DFT results

Compound, Case, Method, Remark, Result
regular O atom (as a self-trapping site) near the interface of amorphous HfO2 on amorphous SiO2, "within a-HfO2, 1.1 Å beyond interface 1, first shell of 2 Hf", HSE06, one site in one model; a metastable level; the glass itself may hold the carrier; this method missed its lab check, (+2/+1) charge transition level above the VBM of amorphous HfO2 0.57 eV; CTL (+2/+1) depth below the a-HfO2 CBM 4.98 eV; (+2/+1) charge transition level above the VBM of amorphous SiO2 1.39 eV; CTL (+2/+1) depth below the a-SiO2 CBM 6.08 eV; (+1/0) charge transition level above the VBM of amorphous HfO2 0.13 eV; CTL (+1/0) depth below the a-HfO2 CBM 5.43 eV
interstitial O near the interface of amorphous HfO2 on amorphous Al2O3, "3.2 Å into the amorphous HfO2 from interface 2, bonded to 1 Al + 1 Hf + 1 O at charge +2, bonded to 1 Al + 2 Hf at charge -2", HSE06, one site in one model; a metastable level; its depth differs with its charge; this method missed its lab check, (-1/-2) charge transition level above the VBM of amorphous HfO2 1.31 eV; CTL (-1/-2) depth below the a-HfO2 CBM 4.24 eV; (-1/-2) charge transition level above the VBM of amorphous Al2O3 1.06 eV; CTL (-1/-2) depth below the a-Al2O3 CBM 4.38 eV